## FeB-type CuLa
DFT-r2SCAN results
average QTAIM charge of La: 1.08 e
average QTAIM charge of Cu: -1.08 e

## Sr2Cu3AuSn4 (P-4m2)
DFT-r2SCAN results
average QTAIM charge of Sr: 1.40 e
average QTAIM charge of Cu: -0.39 e
average QTAIM charge of Au: -1.00 e
average QTAIM charge of Sn: -0.16 e

## SnNi2Ba (R-3m)
DFT-r2SCAN results
average QTAIM charge of Ba: 1.21 e
average QTAIM charge of Ni: -0.47 e
average QTAIM charge of Sn: -0.26 e

## Ga7PdLa2 (P4mm)
DFT-r2SCAN results
average QTAIM charge of La: 1.50 e
average QTAIM charge of Pd: -1.10 e
average QTAIM charge of Ga: -0.27 e

## SnZnCo (Cmcm)
DFT-r2SCAN results
average QTAIM charge of Co: -0.36 e
average QTAIM charge of Zn: 0.12 e
average QTAIM charge of Sn: 0.23 e

## RbCr5Te8 (C2/m)
r2SCAN+rVV10 results
average QTAIM charge of Rb: 0.81 e
average QTAIM charge of Cr: 1.00 e
average QTAIM charge of Te: -0.73 e

## Al2La3 (P4/mbm)
DFT-r2SCAN results
average QTAIM charge of La: 0.92 e
average QTAIM charge of Al: -1.38 e

## Ga2Ca3O6 (I4/mmm)
DFT-r2SCAN results
average QTAIM charge of Ca: 1.59 e
average QTAIM charge of Ga: 1.93 e
average QTAIM charge of O: -1.44 e

## HfZr5 (P6/mmm)
DFT-r2SCAN results
average QTAIM charge of Hf: 0.31 e
average QTAIM charge of Zr: -0.06 e

## AlNiSi (Pnma)
DFT-r2SCAN results
average QTAIM charge of Ni: -2.01 e
average QTAIM charge of Al: 1.99 e
average QTAIM charge of Si: 0.02 e

## WMg3O6 (Pa-3)
DFT-r2SCAN results
average QTAIM charge of Mg: 1.76 e
average QTAIM charge of W: 3.17 e
average QTAIM charge of O: -1.41 e

## Co2ZrMg (P4/mmm)
DFT-r2SCAN results
average QTAIM charge of Mg: 1.54 e
average QTAIM charge of Zr: 1.31 e
average QTAIM charge of Co: -1.43 e

## Zn2Ba4Si21 (Ama2)
DFT-r2SCAN results
average QTAIM charge of Ba: 1.31 e
average QTAIM charge of Zn: 0.03 e
average QTAIM charge of Si: -0.25 e

## Al7Mn5Y (Cm)
DFT-r2SCAN results
average QTAIM charge of Y: 1.59 e
average QTAIM charge of Mn: -0.73 e
average QTAIM charge of Al: 0.29 e

## Sc8CP3Se3 (R-3m)
DFT-r2SCAN results
average QTAIM charge of Sc: 1.61 e
average QTAIM charge of C: -2.31 e
average QTAIM charge of P: -2.02 e
average QTAIM charge of Se: -1.52 e

## Y3TeBr7 (Cm)
r2SCAN+rVV10 results
average QTAIM charge of Y: 2.03 e
average QTAIM charge of Te: -1.11 e
average QTAIM charge of Br: -0.71 e

## IrCoAcO6 (P312)
r2SCAN+U results
average QTAIM charge of Co: 1.55 e
average QTAIM charge of Ac: 2.42 e
average QTAIM charge of Ir: 2.25 e
average QTAIM charge of O: -1.04 e

## Y6BTe5 (C2/m)
r2SCAN+rVV10 results
average QTAIM charge of Y: 1.66 e
average QTAIM charge of B: -2.62 e
average QTAIM charge of Te: -1.47 e

## Pd20Sr3Ge6 (Fm-3m)
DFT-r2SCAN results
average QTAIM charge of Sr: 1.38 e
average QTAIM charge of Pd: -0.33 e
average QTAIM charge of Ge: 0.41 e

## AlPdSm (Pnma)
DFT-r2SCAN results
average QTAIM charge of Sm: 1.43 e
average QTAIM charge of Pd: -2.27 e
average QTAIM charge of Al: 0.84 e

## CrPd6Te2 (I4mm)
DFT-r2SCAN results
average QTAIM charge of Cr: 1.01 e
average QTAIM charge of Pd: -0.24 e
average QTAIM charge of Te: 0.22 e

## PtRh4Mg5 (P4/mmm)
DFT-r2SCAN results
average QTAIM charge of Mg: 1.59 e
average QTAIM charge of Rh: -1.58 e
average QTAIM charge of Pt: -1.63 e

## Ga2CuPt4Ni (P4/mmm)
DFT-r2SCAN results
average QTAIM charge of Ni: 0.39 e
average QTAIM charge of Pt: -0.64 e
average QTAIM charge of Cu: 0.38 e
average QTAIM charge of Ga: 0.91 e

## Sr2NiPd4Ge3 (P-4m2)
DFT-r2SCAN results
average QTAIM charge of Sr: 1.41 e
average QTAIM charge of Ni: -0.01 e
average QTAIM charge of Pd: -0.68 e
average QTAIM charge of Ge: -0.03 e